Calculated properties

r2SCAN+rVV10 gives the reaction O-H* + HfCpCl3 → O-HfCl3* + CpH (HfCpCl3 = trichloro(cyclopentadienyl)hafnium) at a full inhibitor layer of aniline (bound by aniline + OH* → C6H6N* + H2O; 4.2 per nm²), less one molecule per cell, on amorphous HfO2 with 6.7 OH per nm² (1.19 nm² cell) (remark: not checked against measurements; one patch of a glass that a learned potential made) a transition-state energy relative to the separated reactants of 0.67 eV, a ΔE‡ (from the adsorbed state) of 1.46 eV, an inhibitor-induced shift in transition-state energy (inhibited minus uninhibited surface, each at its best site) of 1.91 eV, a reaction energy before product desorption, relative to the separated reactants of 0.13 eV and a reaction energy to the fully separated products, referenced to the separated reactants of 0.56 eV.